We ran r2SCAN+D3(BJ) on the (110) surface plane of orthorhombic K3NbSe2Te2 (Fmm2, orthorhombic) (d_slab = 16.2 Å) and found that its electron affinity is 3.75 eV.

When an yttrium-for-strontium substitution (16-fold site) in rhombohedral Sr5Ga9 (R-3m, rhombohedral) (1 of 10 replaced) is calculated with r2SCAN, the substitution energy is -0.31 eV.

We ran SevenNet-l3i5 (machine-learned potential) on the (100) surface of RuAl2 (Fddd) (3.5 Å film) and found that its surface energy is 2.02 J/m2.

We ran MACE-MPA-0 (machine-learned potential) on cubic Y2PdGa (Fm-3m, cubic) and found that its shear modulus (Hill average) is 29.80 GPa, its Young's modulus (Hill average) is 78.95 GPa, its elastic constant C11 is 106.5 GPa, its elastic constant C12 is 59.24 GPa, its elastic constant C44 is 34.80 GPa and its Poisson's ratio (Hill average) is 0.325.

When rhombohedral RuCo3Cu (R3m, rhombohedral) is calculated with PBEsol, the magnetic moment is 0.91 μB/atom.

When rhombohedral perovskite barium cerate is calculated with HSE06, the calculated smallest direct gap is 4.133 eV. As measured, BaCeO3 (perovskite, Pnma) has a band gap of 3.2 eV.

We ran r2SCAN on the (11-20) surface plane of trigonal Hg3S2Se (P3m1, trigonal) (d_slab = 8.4 Å) (remark: doubtful: the cells may differ in a second way, such as a distortion that only some of them made, so their differences needn't come from the stated change) and found that its electron affinity is 4.75 eV.

When tetragonal ordered RuGe0.5Sn0.5 (P4/mmm, tetragonal) is calculated with LDA, the density of states within about 0.4 eV of the Fermi level is 0.337 states/eV per atom.

We ran AM05 on the (100) surface plane of tetragonal Na2LiPSe4 (I-4, tetragonal) (d_slab = 10.7 Å) (remark: doubtful: it includes the strain energy of another functional's geometry) and found that its surface energy is 0.20 J/m2.

We ran optPBE-vdW on a gold-for-palladium substitution (12-fold site) in orthorhombic Pd7SnP2 (Fmmm, orthorhombic) (1 of 21 replaced) and found that its density of states within about 0.4 eV of the Fermi level is 0.479 states/eV per atom.

When P substituting for S (site 2 of 3) in Cd5S3Te2 (Cm) (1 in 9) is calculated with PBEsol (remark: doubtful), the calculated widest gap near the Fermi level is 0.265 eV. Experimentally, CdS0.6Te0.4 (alloy) has an optical gap of 1.54 eV (film, direct allowed transition, Tauc plot).

When the (001) surface plane of fcc rhodium (d_slab = 5.7 Å) is calculated with r2SCAN, the surface energy is 2.57 J/m2.

When the neutral niobium vacancy in orthorhombic NbRhP (Pnma, orthorhombic) (24-site supercell) is calculated with r2SCAN, the mean outward shift of the defect site's first shell of neighbours is -0.015 Å and the largest shift of a host atom is 0.142 Å.

When Fr2Pd3Te4 (Fmmm) is calculated with HSE06, the calculated widest gap near the Fermi level is 1.355 eV and the calculated gap between filled and empty levels is 1.355 eV.

When trigonal Sr3NbAl2O9 (P-3m1, trigonal) is calculated with r2SCAN+SOC, the density of states within about 0.4 eV of the Fermi level is 0.342 states/eV per atom.

When the (110) surface plane of tetragonal MgSc5Ir4 (P4/mmm, tetragonal) (d_slab = 8.9 Å) is calculated with r2SCAN, the mean distance to the nearest neighbour is 2.714 Å, the distance between the film's outermost nuclei is 7.040 Å and the shortest distance between two atoms is 2.603 Å.